formula  space group  case  theory  remark  E$_{surf}$ [J m-2]
Hf$_{2}$La$_{2}$O$_{7}$ pyrochlore(2 1 1) surface  -  -  r²SCAN  -  1.85
Zn$_{4}$MgSe$_{5}$(1 3 0) surface  I$\bar{4}$  -  r²SCAN  -  0.54
Cd4OF6  P42/nmc  (001) surface  r²SCAN  -  0.70
Dy3Cu3Sb4  I-43d  (100) surface  r²SCAN  may be polar  1.15
HfSr$_{2}$S$_{4}$(2 0 1) surface  Pbam  -  r²SCAN  -  0.39
Al$_{2}$Ca$_{4}$Si$_{2}$O$_{11}$(11$\bar{2}$0) surface  R$\bar{3}$c  -  r²SCAN  -  1.41
GaMn$_{2}$Ge(1 0 2) surface  P2$_{1}$  -  r²SCAN  -  1.09
HgPm$_{4}$S$_{2}$(1 3 0) surface  Cmcm  -  r2SCAN+rVV10  -  0.98
CaSr$_{4}$O$_{5}$(10$\bar{1}$7) surface  R$\bar{3}$m  -  r²SCAN  -  0.83
In$_{3}$Au$_{3}$Pd$_{2}$(11$\bar{2}$1) surface  P$\bar{6}$2m  -  r2SCAN+rVV10  -  1.10
ZnHf$_{3}$Si$_{3}$(1 1 3) surface  C2/m  -  r²SCAN  -  1.53
C49 TiSi$_{2}$(1 1 1) surface  Cmcm  -  r²SCAN  -  1.68